Task: estimate the SevenNet-0 (machine-learned potential) result for a (010)-oriented surface of HfZrCN (P21/m, #11) (8.1 Å thick).
Answer: surface formation energy 2.58 J/m2

Task: estimate the PET-OMAD-S (machine-learned potential) result for the (11-20) surface of WC-type MoN (P-6m2) (7.1 Å film).
Answer: surface formation energy 2.10 J/m2

Task: estimate the PET-OMat-S (machine-learned potential) result for the (100) surface of KC (Immm) (7.0 Å film).
Answer: surface formation energy 0.29 J/m2

Q: What does SevenNet-l3i5+D3(BJ) (machine-learned potential) give for a (11-20)-oriented surface of wurtzite cadmium(II) sulfide (P63mc, #186) (10.5 Å thick)?
A: The surface formation energy is 0.51 J/m2.

Task: estimate the PET-MAD-S 1.6 (machine-learned potential) result for a (110)-oriented surface of GaP (gallium(III) phosphide) (11.7 Å thick).
Answer: surface formation energy 0.88 J/m2
When it is measured, the surface energy is 1.9 J/m² (zinc-blende, (110) face).

Q: What does PET-OMat-S (machine-learned potential) give for a (11-20)-oriented surface of ordered In0.5Ga0.5P0.5As0.5 (R3m, #160) (12.4 Å thick)?
A: The surface formation energy is 0.55 J/m2.

Task: estimate the r2SCAN+D3(BJ) result for the (0001) surface of MgCuO3 (R-3) (9.1 Å film) (remark: doubtful: it includes the strain energy of another functional's geometry).
Answer: surface formation energy 1.01 J/m2

Q: What does r²SCAN give for a (010)-oriented surface of RbCuBr3 (Pbcn, #60) (6.1 Å thick) (remark: not the ground state; doubtful: it includes the strain energy of another functional's geometry)?
A: The surface formation energy is 0.10 J/m2.

Task: estimate the PBEsol result for a (010)-oriented surface of ordered Ga0.4Al0.6P0.8As0.2 (Cm, #8) (5.8 Å thick).
Answer: surface formation energy 0.96 J/m2

Task: estimate the PET-OMAD-S (machine-learned potential) result for a (11-20)-oriented surface of ordered PbS0.5Se0.5 (R-3m, #166) (4.3 Å thick).
Answer: surface formation energy 0.26 J/m2

Q: What does PET-OMat-S (machine-learned potential) give for a (10-10)-oriented surface of LaY (R-3m, #166) (7.4 Å thick)?
A: The surface formation energy is 0.80 J/m2.

Q: What does PBEsol give for the (001) surface of MoAlB MAB phase (Cmcm) (4.6 Å film)?
A: The surface formation energy is 3.00 J/m2.